DFT results

a-Al2O3 (7.2 OH/nm²), reaction [C2H5O]* + MoO2Cl2 → Cl* + [C2H5O]MoO2Cl at a full inhibitor layer of ethanol (bound by EtOH + OH* → C2H5O* + H2O; 5.4 per nm²), in-plane cell area 1.11 nm², pressure of the gas 10 Pa by transition-state theory on r2SCAN+rVV10 (remark: not checked against measurements; an unconfirmed saddle; one patch of a glass that a learned potential made; the separated products may be too high; the slab has a lower form; with estimated vibrations) → log10(net TOF / s⁻¹) at 250 °C, without competing reactions 3.4, log10(net TOF / s⁻¹) at 400 °C, without competing reactions 2.4, log10(net TOF / s⁻¹) at 550 °C, without competing reactions 1.8
bare Cu(111), reaction Mo(NMe2)4 → C8H23MoN4* + H* (by C-H scission; Mo(NMe2)4 = tetrakis(dimethylamido)molybdenum), 0.88 nm² cell, gas at 10 Pa by transition-state theory on optB88-vdW//r2SCAN+rVV10 (remark: r2SCAN+rVV10 missed its lab check on sticking probabilities; assumes that the H is carried off; crowded by its periodic images; with estimated vibrations) → log10(net TOF / s⁻¹) at 150 °C, without competing reactions 4.0, log10(net TOF / s⁻¹) at 250 °C, without competing reactions 2.9, log10(net TOF / s⁻¹) at 350 °C, without competing reactions 1.9, log10(net TOF / s⁻¹) at 450 °C, without competing reactions 1.1
a-SiO2 (4.1 OH/nm²), reaction [C8H11O2Si]* + Mo(CO)6 → [C8H11O2Si]Mo(CO)5* + CO at a full inhibitor layer of trimethoxy(phenyl)silane (bound by SiPh(OMe)3 + H* → SiC8H11O2* + CH4O; 2.1 per nm²), less one molecule per cell,, in-plane cell area 1.45 nm², pressure of the gas 10 Pa by transition-state theory on optB88-vdW//r2SCAN+rVV10 (remark: not checked against measurements; one patch of a glass that a learned potential made; the reference layer relaxed to a lower form; the slab has a lower form; with estimated vibrations) → log10(net TOF / s⁻¹) at 150 °C, without competing reactions -9.6, log10(net TOF / s⁻¹) at 250 °C, without competing reactions -7.8, log10(net TOF / s⁻¹) at 350 °C, without competing reactions -6.6
bare TiN(100), reaction TiCl4 → TiCl3* + Cl* at a full inhibitor layer of butanethiol (bound by BuSH → C4H9S* + ½ H2; 5.6 per nm²), 1.78 nm² cell, gas at 10 Pa by transition-state theory on r2SCAN+rVV10 (remark: not checked against measurements; from a constrained structure, not a true saddle; other bonds change too; the inhibitors move aside, over an unknown barrier; the product can fall back, so it assumes a further step that takes 1 s; the reference layer relaxed to a lower form; the top may be a constrained point on the way into the layer; with estimated vibrations) → log10(net TOF / s⁻¹) at 150 °C, without competing reactions -28.6, log10(net TOF / s⁻¹) at 250 °C, without competing reactions -23.2, log10(net TOF / s⁻¹) at 350 °C, without competing reactions -20.8
hydroxylated monoclinic ZrO2(-111), with 4.5 bridging OH per nm², reaction O-[C4H12NSi]* + Zr(NMe2)4 → O-Zr(NMe2)3* + [C4H12NSi]NMe2* (Zr(NMe2)4 = tetrakis(dimethylamido)zirconium) at a full inhibitor layer of bis(dimethylamino)dimethylsilane (bound by SiMe2(NMe2)2 + H* → SiC4H12N* + C2H7N; 2.3 per nm²), less one molecule per cell,, 1.33 nm² cell, gas at 10 Pa by transition-state theory on HSE06-D3(BJ)//r2SCAN+rVV10 (remark: not checked against measurements; an unconfirmed saddle; other bonds change too; the product can fall back, so it assumes a further step that takes 1 s; with estimated vibrations) → log10(net TOF / s⁻¹) at 150 °C, without competing reactions -37.0, log10(net TOF / s⁻¹) at 250 °C, without competing reactions -28.4, log10(net TOF / s⁻¹) at 350 °C, without competing reactions -25.3
pristine W(110), reaction Mo(cht)(CO)3 → Mo(cht)(CO)3* (between the inhibitors; Mo(cht)(CO)3 = tricarbonyl(cycloheptatriene)molybdenum) at a full inhibitor layer of 3-hexyne (bound by hexyne → C6H9* + ½ H2; 3.4 per nm²), less one molecule per cell,, in-plane cell area 1.48 nm², pressure of the gas 10 Pa by transition-state theory on r2SCAN+rVV10 (remark: not checked against measurements; from a constrained structure, not a true saddle; the top may be a constrained point on the way into the layer; with estimated vibrations) → log10(net TOF / s⁻¹) at 150 °C, without competing reactions 1.9, log10(net TOF / s⁻¹) at 250 °C, without competing reactions 0.6, log10(net TOF / s⁻¹) at 350 °C, without competing reactions -0.2
AlN(0001) with 75% of the surface Al atoms bearing NH2 and 25% bearing NH3, reaction N-H* + Ru(cymene)(chd) → N-Ru(cymene)(chd·H)* (Ru(cymene)(chd) = (1,3-cyclohexadiene)(p-cymene)ruthenium), in-plane cell area 1.00 nm², pressure of the gas 10 Pa by transition-state theory on r2SCAN+rVV10 (remark: this method missed its lab check on sticking probabilities; a higher saddle may lie on the way; a lower path may exist; crowded by its periodic images; includes a surface proton's move; the polar slab has an unscreened field; the product can fall back, so it assumes a further step that takes 1 s) → log10(net TOF / s⁻¹) at 150 °C, without competing reactions -21.6, log10(net TOF / s⁻¹) at 250 °C, without competing reactions -20.4, log10(net TOF / s⁻¹) at 350 °C, without competing reactions -19.6, log10(net TOF / s⁻¹) at 450 °C, without competing reactions -19.0
a-Si3N4 with 4.3 NH2/nm² and 4.3 NH/nm², reaction Mo(CO)6 → Mo(CO)5* + CO at a full inhibitor layer of HCOOH (bound by HCOOH + NH2* → CHO2* + NH3; 4.3 per nm²), less one molecule per cell,, in-plane cell area 1.16 nm², pressure of the gas 10 Pa by transition-state theory on optB88-vdW//r2SCAN+rVV10 (remark: not checked against measurements; its edge-sharing tetrahedra may be unusually reactive; one patch of a glass that a learned potential made; the slab has a lower form; with estimated vibrations) → log10(net TOF / s⁻¹) at 150 °C, without competing reactions -6.9, log10(net TOF / s⁻¹) at 250 °C, without competing reactions -5.5, log10(net TOF / s⁻¹) at 350 °C, without competing reactions -4.6
a-HfO2 (6.7 OH/nm²), reaction O-[C4H12NSi]* + HfCp2Me2 → O-Hf(C5H5)2Me* + [C4H12NSi]Me (HfCp2Me2 = bis(cyclopentadienyl)dimethylhafnium) at a full inhibitor layer of bis(dimethylamino)dimethylsilane (bound by SiMe2(NMe2)2 + H* → SiC4H12N* + C2H7N; 1.7 per nm²), in-plane cell area 1.19 nm², pressure of the gas 10 Pa by transition-state theory on HSE06-D3(BJ)//r2SCAN+rVV10 (remark: not checked against measurements; a higher saddle may lie on the way; from a constrained structure, not a true saddle; one patch of a glass that a learned potential made; with estimated vibrations) → log10(net TOF / s⁻¹) at 150 °C, without competing reactions -36.9, log10(net TOF / s⁻¹) at 250 °C, without competing reactions -30.4, log10(net TOF / s⁻¹) at 350 °C, without competing reactions -25.9
Cu2O(100) with 5.6 bridging OH per nm² (a model of copper's native oxide), reaction [C4H9O3P]H* + HfCl4 → [C4H9O3P]HfCl3* + HCl at a full inhibitor layer of butylphosphonic acid (bound by BuPO3H2 + OH* → PC4H10O3* + H2O; 5.6 per nm²), 1.43 nm² cell, gas at 10 Pa by transition-state theory on HSE06-D3(BJ)//r2SCAN+rVV10 (remark: not checked against measurements; from a constrained structure, not a true saddle; the final products' energy is unknown; with estimated vibrations) → log10(net TOF / s⁻¹) at 150 °C, without competing reactions -48.8, log10(net TOF / s⁻¹) at 250 °C, without competing reactions -39.5, log10(net TOF / s⁻¹) at 350 °C, without competing reactions -33.2
bare Mo(110), reaction [C4H9S]* + InMe3 → Me* + [C4H9S]InMe2* (InMe3 = trimethylindium) at a full inhibitor layer of butanethiol (bound by BuSH → C4H9S* + ½ H2; 5.9 per nm²), less one molecule per cell,, 1.54 nm² cell, gas at 10 Pa by transition-state theory on r2SCAN+rVV10 (remark: not checked against measurements; from a constrained structure, not a true saddle; other bonds change too; the product can fall back, so it assumes a further step that takes 1 s; the separated products may be too high; with estimated vibrations) → log10(net TOF / s⁻¹) at 150 °C, without competing reactions -5.5, log10(net TOF / s⁻¹) at 250 °C, without competing reactions -7.2, log10(net TOF / s⁻¹) at 350 °C, without competing reactions -8.4
amorphous MoO3 with an OH density of 4.1 nm⁻², as a model of native Mo oxide, reaction O-H* + MoCl5 → O-MoCl4* + HCl at a full inhibitor layer of ethanol (bound by EtOH + OH* → C2H5O* + H2O; 3.4 per nm²), in-plane cell area 1.46 nm², pressure of the gas 10 Pa by transition-state theory on HSE06-D3(BJ)//r2SCAN+rVV10 (remark: not checked against measurements; from a constrained structure, not a true saddle; one patch of a glass that a learned potential made; the products lie above the transition state; with estimated vibrations) → log10(net TOF / s⁻¹) at 250 °C, without competing reactions 2.2, log10(net TOF / s⁻¹) at 400 °C, without competing reactions 1.6, log10(net TOF / s⁻¹) at 550 °C, without competing reactions 1.3
2×1-reconstructed Ge(100) with both atoms of each dimer terminated by one H apiece, reaction Ge-H* + SiH3Me → Ge-SiH2Me* + H2 (SiH3Me = methylsilane), in-plane cell area 1.28 nm², pressure of the gas 10 Pa by transition-state theory on rev-vdW-DF2//r2SCAN+rVV10 (remark: this method missed its lab check on sticking probabilities; other bonds change too) → log10(net TOF / s⁻¹) at 150 °C, without competing reactions -14.4, log10(net TOF / s⁻¹) at 250 °C, without competing reactions -11.5, log10(net TOF / s⁻¹) at 350 °C, without competing reactions -9.4, log10(net TOF / s⁻¹) at 450 °C, without competing reactions -7.9
bare Ru(0001), reaction [C2H3N3]* + Ru(tmm)(CO)3 → [C2H3N3]Ru(tmm)(CO)2* + CO (Ru(tmm)(CO)3 = tricarbonyl(trimethylenemethane)ruthenium) at a full inhibitor layer of 1,2,4-triazole (bound by triazole → C2H3N3*; 3.8 per nm²), 1.57 nm² cell, gas at 10 Pa by transition-state theory on optB88-vdW//r2SCAN+rVV10 (remark: not checked against measurements; from a constrained structure, not a true saddle; the separated products may be too high; with estimated vibrations) → log10(net TOF / s⁻¹) at 150 °C, without competing reactions -12.0, log10(net TOF / s⁻¹) at 250 °C, without competing reactions -10.0, log10(net TOF / s⁻¹) at 350 °C, without competing reactions -8.5